DFT results

| Crystal | Symmetry | System | Functional | Remark | ΔEf [eV] |
|---|---|---|---|---|---|
| Cs2SnHg2Te4 | No. 2 | neutral cesium-site vacancy (VCs), 36 atoms per supercell, pure elements as reference | DFT-r2SCAN | doubtful: it includes the strain energy of another functional's geometry | 2.59 |
| KCu4S3 | P4/mmm | neutral S interstitial, 32-atom cell, from the pure elements | PET-MAD-S 1.6 (machine-learned potential) | - | 1.24 |
| Y3PtAuAgIn3 | No. 143 | neutral silver-on-indium antisite defect (AgIn), 27 atoms per supercell, pure elements as reference | r2SCAN+SOC | doubtful: it includes the strain energy of another functional's geometry | 0.72 |
| Hf6ZnGa2 | No. 189 | neutral gallium-on-hafnium antisite defect (GaHf) (4-fold site), 27 atoms per supercell, pure elements as reference | mBEEF | doubtful: it includes the strain energy of another functional's geometry | -0.49 |
| Ca3Sn | No. 176 | neutral calcium-site vacancy (VCa), 24-atom simulation cell, Ca-rich chemical potentials | DFT-HSE06 | doubtful: it includes the strain energy of another functional's geometry | 0.42 |
| Ir7Pt | No. 225 | neutral iridium-on-platinum antisite defect (IrPt), 32-atom simulation cell, Ir-rich chemical potentials | DFT-r2SCAN | - | -0.18 |
| La12AgAl3 | No. 123 | neutral lanthanum-site vacancy (VLa) (site 4 of 5), 32 atoms per supercell, pure elements as reference | DFT-HSE06 | doubtful: it includes the strain energy of another functional's geometry | 0.58 |
| Au4ZnGe | No. 70 | neutral gold-on-zinc antisite defect (AuZn), 36 atoms per supercell, pure elements as reference | DFT-HSE06 | doubtful: it includes the strain energy of another functional's geometry | 0.69 |
| MgYSn2 | No. 139 | neutral magnesium-on-tin antisite defect (MgSn), 36 atoms per supercell, pure elements as reference | DFT-r2SCAN | doubtful | 0.40 |
| Li2ReO3 | No. 167 | neutral interstitial lithium (Li_i), 48 atoms per supercell, pure elements as reference | DFT-r2SCAN | doubtful | 0.59 |
| HfPtSe2Te2 | - | neutral hafnium-site vacancy (VHf) in a sheet, 36 atoms per supercell, pure elements as reference | DFT (LDA) | doubtful: it includes the strain energy of another functional's geometry | 5.14 |
| Cd4GeSiO8 | No. 10 | neutral interstitial germanium (Ge_i), 28 atoms per supercell, pure elements as reference | mBEEF | doubtful: it includes the strain energy of another functional's geometry | 5.40 |
| W2MoCrN4 | P-6m2 | neutral C interstitial, 32-atom cell, from the pure elements | PET-MAD-S 1.6 (machine-learned potential) | - | 2.91 |
| AgIn4 | No. 139 | neutral silver-site vacancy (VAg), 25-atom simulation cell, Ag-rich chemical potentials | DFT (LDA) | doubtful: it includes the strain energy of another functional's geometry | 0.18 |
| Y2CrPt3Si4 | P-4m2 | neutral H interstitial, 30-atom cell, from the pure elements | r2SCAN+rVV10 | doubtful: it includes the strain energy of another functional's geometry | 0.01 |
| Ba2CuN2 | No. 139 | neutral interstitial oxygen (O_i), 25 atoms per supercell, pure elements as reference | DFT-r2SCAN | - | -1.67 |
| Y5S6 | C2/m | neutral Y vacancy (site 2 of 3), 33-atom cell, S-rich | DFT-HSE06 | doubtful: it includes the strain energy of another functional's geometry | -2.95 |
| Y6As2PS3 | No. 2 | neutral yttrium-site vacancy (VY) (next to 3 As and 3 S), 36 atoms per supercell, pure elements as reference | DFT-PBEsol | - | 3.17 |
| InGaNAs | No. 8 | neutral gallium-on-indium antisite defect (GaIn) (next to 1 As and 3 N), 32 atoms per supercell, pure elements as reference | r2SCAN+D4 | - | 0.08 |
| BeCdSn2As4 | I-42m | neutral Sn vacancy, 32-atom cell, from the pure elements | DFT-HSE06 | doubtful: it includes the strain energy of another functional's geometry | 4.55 |
| CaMg2Pt | No. 62 | neutral calcium-on-platinum antisite defect (CaPt), 32 atoms per supercell, pure elements as reference | DFT-HSE06 | doubtful: it includes the strain energy of another functional's geometry | 4.65 |
| Ti2Pt2Se5Te3 | No. 156 | neutral selenium-site vacancy (VSe) (site 1 of 5), 36 atoms per supercell, pure elements as reference | r2SCAN+D3(BJ) | doubtful: it includes the strain energy of another functional's geometry | 1.75 |
| La4NiGa3 | No. 25 | neutral lanthanum-site vacancy (VLa) (17-fold site), 32 atoms per supercell, pure elements as reference | MACE-MPA-0 (machine-learned potential) | - | 2.12 |
| Hf5ZrN6 | No. 8 | neutral interstitial carbon (C_i), 36 atoms per supercell, pure elements as reference | DFT-r2SCAN | - | 4.63 |